Simulation summary

InGaZnO4 (space group R3m) doped with 1.4×10²¹ cm⁻³ Ce on 11.1% of the In sites, crystalline, separate Ga and Zn layers, periodic dopants (q = 0), undoped r2SCAN cell, w/o SOC / LAK on r2SCAN geometries (remark: not checked against measurements; dopant states pin the Fermi level, so the carrier count is an estimate) / mean energy of the second-lowest majority-spin Ce f level in the conduction band (above the valence band edge) 4.43 eV / bottom of the second-lowest majority-spin Ce f level in the conduction band (above the valence band edge) 4.24 eV / top of the second-lowest majority-spin Ce f level in the conduction band (above the valence band edge) 4.58 eV / filling of the second-lowest majority-spin Ce f level in the conduction band 0.0 % / share on Ce of the second-lowest majority-spin Ce f level in the conduction band 87 %
Ce_Zn-doped Zn2SnO4 (P4122) at 3.12% Zn-site occupancy, 7.7×10²⁰ cm⁻³, ordered neutral dopants, site CN = 4 (O neighbors), undoped-host lattice (r2SCAN), w/o SOC / LAK on r2SCAN geometries (remark: not checked against measurements; the relaxation didn't fully converge) / mean energy of the second-lowest majority-spin Ce f level in the conduction band (above the valence band edge) 4.32 eV / bottom of the second-lowest majority-spin Ce f level in the conduction band (above the valence band edge) 4.20 eV / top of the second-lowest majority-spin Ce f level in the conduction band (above the valence band edge) 4.42 eV / filling of the second-lowest majority-spin Ce f level in the conduction band 0.0 % / share on Ce of the second-lowest majority-spin Ce f level in the conduction band 92 %
Ce-doped MgZnO2 (Pmc2₁) with 3.12% of the Zn sites replaced by Ce (6.6×10²⁰ cm⁻³), atomically ordered alloy, neutral dopants on a regular lattice, r2SCAN cell of the dopant-free crystal, SOC off / LAK on r2SCAN geometries (remark: not checked against measurements) / mean energy of the second-lowest majority-spin Ce f level in the conduction band (above the valence band edge) 4.43 eV / bottom of the second-lowest majority-spin Ce f level in the conduction band (above the valence band edge) 4.05 eV / top of the second-lowest majority-spin Ce f level in the conduction band (above the valence band edge) 4.83 eV / filling of the second-lowest majority-spin Ce f level in the conduction band 0.0 % / share on Ce of the second-lowest majority-spin Ce f level in the conduction band 80 %